When a Co_Au center in fcc Au (6.25% Co) is calculated with DFT (PBEsol), the a is 4.056 Å, the avg. dopant–NN distance (12 neighbors) is 2.826 Å and the change in cell volume per atom is -1.924 %.
When InGa5N6 (No. 6) is calculated with TPSS, the volume is 12.3 A^3/atom.